Calculated properties

Within DFT (LDA), the (100) facet of orthorhombic ReMo2 (Fmmm, #69) (film 4.7 angstroms in thickness) (remark: doubtful: it includes the strain energy of another functional's geometry) is found to have a surface energy γ of 3.9 J/m².
Within DFT (PBEsol), the (100) facet of tetragonal gallium phosphate (I-4, #82) (film 7.4 angstroms in thickness) is found to have a surface energy γ of 0.9 J/m².
In experiments on Pt (Fm-3m), the mean surface energy is 2.28 J/m² (at the melting point). Within DFT (PBE), the (110) surface of Pt (Fm-3m) (12.5 Å film) (remark: doubtful: it includes the strain energy of another functional's geometry) is found to have a surface energy γ of 1.9 J/m².
Within r²SCAN+rVV10, the (100) facet of tetragonal tungsten digermanide (I4/mmm, #139) (film 5.0 angstroms in thickness) (remark: doubtful: it includes the strain energy of another functional's geometry) is found to have a surface energy γ of 2.0 J/m².
The (111) facet of antifluorite sodium oxide (film 9.6 angstroms in thickness) was studied in WC (remark: doubtful: it includes the strain energy of another functional's geometry), where its surface energy γ equals 0.4 J/m².
The (001) facet of B11 CuTi (film 11.7 angstroms in thickness) was studied in DFT (PBEsol), where its surface energy γ equals 2.7 J/m².
The (010) facet of orthorhombic Ti2ZrN3 (Immm, #71) (film 8.7 angstroms in thickness) was studied in DFT (PBE) (remark: doubtful: it includes the strain energy of another functional's geometry), where its surface energy γ equals 1.2 J/m².
The (100) facet of orthorhombic ordered Ga0.5Al0.5N (Pmn2_1, #31) (film 7.9 angstroms in thickness) was studied in DFT (PBE), where its surface energy γ equals 1.9 J/m².
Within SevenNet-0 (machine-learned potential), the (001) facet of tetragonal NiPd2IrGe2 (P-4m2, #115) (film 6.4 angstroms in thickness) is found to have a surface energy γ of 0.9 J/m².
Within PET-OMAD-S (machine-learned potential), the (11-20) facet of trigonal Mg2SrN2 (P-3m1, #164) (film 3.6 angstroms in thickness) is found to have a surface energy γ of 1.3 J/m².
Within PET-OMat-S (machine-learned potential), the (11-20) facet of rhombohedral InAlO3 (R3c, #161) (film 10.3 angstroms in thickness) is found to have a surface energy γ of 1.2 J/m².
The (100) facet of monoclinic Ga6P3Sb2As (C2, #5) (film 12.3 angstroms in thickness) was studied in DFT (r2SCAN), where its surface energy γ equals 0.6 J/m².
The (11-20) facet of trigonal AlCuNi (P3m1, #156) (film 4.0 angstroms in thickness) was studied in EAM (force field), where its surface energy γ equals 1.6 J/m².
The (100) facet of orthorhombic MoNb2N3 (Cmcm, #63) (film 8.8 angstroms in thickness) was studied in DFT (LDA), where its surface energy γ equals 2.9 J/m².
The (001) facet of B20 cobalt monosilicide (film 6.6 angstroms in thickness) was studied in DFT (PBE) (remark: doubtful: it includes the strain energy of another functional's geometry), where its surface energy γ equals 1.9 J/m².
Within PBE+D3, the (11-20) facet of rhombohedral magnesium silicon nitride (R3m, #160) (film 9.2 angstroms in thickness) (remark: doubtful: it includes the strain energy of another functional's geometry) is found to have a surface energy γ of 1.2 J/m².
Within DFT (PBE), the (11-20) surface of Al5P3As2 (R3m) (7.9 Å film) is found to have a surface energy γ of 0.8 J/m².
The (11-20) facet of rhombohedral CrCuAsBr (R3m, #160) (film 3.7 angstroms in thickness) was studied in DFT (PBE), where its surface energy γ equals 0.1 J/m².
Within DFT (r2SCAN), the (10-10) facet of hexagonal Mg2Ba (P6_3/mmc, #194) (film 11.4 angstroms in thickness) is found to have a surface energy γ of 0.5 J/m².
The (100) facet of orthorhombic Cu2MoTi (Pmn2_1, #31) (film 6.6 angstroms in thickness) was studied in DFT (PBE), where its surface energy γ equals 1.7 J/m².
The (100) surface of eta2-AlCu (C2/m) (15.9 Å film) was studied in DFT (PBEsol) (remark: doubtful: it includes the strain energy of another functional's geometry), where its surface energy γ equals 1.7 J/m².
The (100) facet of tetragonal GaRbF4 (I-4m2, #119) (film 3.7 angstroms in thickness) was studied in PET-MAD-S 1.6 (machine-learned potential), where its surface energy γ equals 0.3 J/m².
The (11-20) facet of trigonal Al3CuAg (P3m1, #156) (film 6.3 angstroms in thickness) was studied in DFT (PBEsol), where its surface energy γ equals 1.0 J/m².
The (11-20) facet of CuPt-ordered GaP0.5As0.5 (film 5.9 angstroms in thickness) was studied in DFT (r2SCAN) (remark: doubtful: it includes the strain energy of another functional's geometry), where its surface energy γ equals 0.8 J/m².